Compound & Theory & Remark & Formation energy [eV/atom] \\
\hline
glassy Si30.8Sc5.9O49.4N13.9 & r²SCAN & a learned potential made the glass & -2.534 \\
glassy GeSbTeSe (atomic ratio Ge:Sb:Te:Se = 29:12:34.2:24.8) & r2SCAN+D3 & a learned potential made the glass & -0.0479 \\
glassy GeAsTe (atomic ratio Ge:As:Te = 17:19:64) & r2SCAN+D3 & a learned potential made the glass & 0.0735 \\
glassy AsSbSe (atomic ratio As:Sb:Se = 24:6:70) & r2SCAN+D3 & a learned potential made the glass & -0.0168 \\
glassy Si31.4Y3.9O57N7.8 & r²SCAN & a learned potential made the glass & -2.719 \\
amorphous Si70Al24La6 oxide & r²SCAN & a learned potential made the glass & -2.999 \\
amorphous As35Se37.7Te27.3 & r2SCAN+D3 & a learned potential made the glass & 0.0294 \\
glassy SiSbTeSe (atomic ratio Si:Sb:Te:Se = 16:15:34.5:34.5) & r2SCAN+D3 & a learned potential made the glass & -0.157 \\
glassy Al19.2Si18.5O55.5N6.9 & r²SCAN & a learned potential made the glass & -2.75 \\
amorphous Sb13Ga8Te79 & r2SCAN+D3 & a learned potential made the glass & -0.0138 \\
amorphous Ge18S70.5Te11.5 & r2SCAN+D3 & a learned potential made the glass & -0.115 \\
glassy Mg24.7Si16.8O58.4 & r²SCAN & a learned potential made the glass & -2.928 \\
glassy GeSbTe (atomic ratio Ge:Sb:Te = 20:13:67) & r2SCAN+D3 & a learned potential made the glass & 0.0327 \\
glassy AsTe (atomic ratio As:Te = 15:85) & r2SCAN+D3 & a learned potential made the glass & 0.120 \\
glassy Al20.5Si13.4Y3.4O62.7 & r²SCAN & a learned potential made the glass & -3.094 \\
glassy AsTeS (atomic ratio As:Te:S = 50:7:43) & r2SCAN+D3 & a learned potential made the glass & -0.0154 \\
glassy Mg20.6Al11.5Ta5.4Si3.7O58.8 & r²SCAN & a learned potential made the glass & -2.977 \\
amorphous Si oxynitride with 36% N & r²SCAN & a learned potential made the glass & -2.13 \\
glassy Si23.3Al12O64.7 & r²SCAN & a learned potential made the glass & -2.968 \\
glassy Si17.9Sr12Al8.9O61.2 & r²SCAN & a learned potential made the glass & -3.124 \\
glassy Si20.8Y15.1O64.2 & r²SCAN & a learned potential made the glass & -3.282 \\
glassy GeTeSe (atomic ratio Ge:Te:Se = 37:23.9:39.1) & r2SCAN+D3 & a learned potential made the glass & -0.0869 \\
glassy AsSeS (atomic ratio As:Se:S = 40:10.2:49.8) & r2SCAN+D3 & a learned potential made the glass & -0.0588 \\
glassy GeS (atomic ratio Ge:S = 16:84) & r2SCAN+D3 & a learned potential made the glass & -0.0974 \\